crystal & symmetry & case & functional & remark & result \\
\hline
Ta$_{2}$WAu intermetallic & Ama2 & - & DFT (r2SCAN) & - & average volume per atom 17.1 Å³ per atom \\
chromium arsenide (Cr$_{2}$As) & P4/nmm & (001) facet, 18.7 Å thin film & DFT-PBEsol & doubtful & ⟨d$_{NN}$⟩ 2.440 Å; slab thickness d between the centres of the outermost atoms 16.31 Å; smallest interatomic separation 2.384 Å \\
(110)-oriented Heusler InAg2Dy surface & - & film 4.9 angstroms in thickness & PBEsol+SOC & doubtful & near-Fermi-level density of states (DOS, window half-width ≈ 0.2 eV) 1.857 states/eV per atom \\
TiMnIrZn & F-43m & (110) surface, 8.5 Å film & r2SCAN+rVV10 & doubtful & near-Fermi-level density of states (DOS, window half-width ≈ 0.2 eV) 0.411 states/eV per atom; spin polarisation in the vicinity of the Fermi level 21.15 %; maximum spin magnetic moment on a single atom 4.065 μB \\
Sc$_{2}$Cu$_{2}$Sn intermetallic & P4/mbm & (100) facet, 10.6 Å thin film & DFT (r2SCAN) & - & ⟨d$_{NN}$⟩ 2.630 Å; slab thickness d between the centres of the outermost atoms 9.184 Å; smallest interatomic separation 2.471 Å \\
gold copper germanide (Au$_{2}$Cu$_{8}$Ge) & - & (100) thin film, about 13 Å thick, orientation given in the ordered crystal's axes, with silver in place of the outermost gold & DFT (r2SCAN) & - & work function 4.70 eV \\
epsilon-indium(II) selenide & - & Zn on the In site (Zn$_\text{In}$) (site 2 of 2), on 1 of 16 sublattice sites & r2SCAN+rVV10 & doubtful & energy of substitution 0.69 eV \\
HfTa$_{3}$C$_{2}$As$_{2}$ & P3m1 & Sn on the As site (Sn$_\text{As}$) (next to 3 Hf and 3 Ta), on 1 of 8 sublattice sites & DFT (r2SCAN) & - & a-axis lattice constant 3.343 Å; unit-cell edge length c 12.16 Å; ⟨d⟩ from the doped site to its 6 NNs 2.797 Å; lattice volume change on a per-atom basis 1.355 % \\
L12 TaRh$_{3}$ & Pm$\bar{3}$m & Pt on the Ta site (Pt$_\text{Ta}$), on 1 of 8 sublattice sites & DFT-PBEsol & - & near-Fermi-level density of states (DOS, window half-width ≈ 0.4 eV) 0.789 states/eV per atom \\
Li2SiO3 & Cmc21 & B substituting for Si, 1 in 6 & DFT (LDA) & - & total magnetic moment per cell 1 μB; maximum spin magnetic moment on a single atom 0.440 μB \\
Ti$_{2}$Ni$_{2}$Cu$_{2}$InAl & P$\bar{4}$m2 & neutral vacant Ti site (Va$_\text{Ti}$) (14-fold site), 32 atoms per supercell & DFT (r2SCAN) & - & average outward movement of the atoms coordinating the defect site 0.021 Å; maximum host-atom displacement 0.136 Å \\
TaMnPt2 & P4/mmm & neutral Mn-on-Ta antisite, 32-atom cell, from the pure elements & SevenNet-0 (machine-learned potential) & doubtful: it relaxed to a cell whose proportions differ from the given one's by over 8% & formation energy E$_{f}$ 0.32 eV \\